When the reaction Y* + 3 F* + 3 CH4(g) → Y(CH3)3(g) + 3 HF(g) at the added Y atom (originally bonded to 6 F) on YF3(010) with one added YF3 unit (A = 1.66 nm² per surface cell) is calculated with r2SCAN+rVV10 (remark: this method missed its lab check on which materials etch), the ΔE_overall per atom removed is 11.79 eV.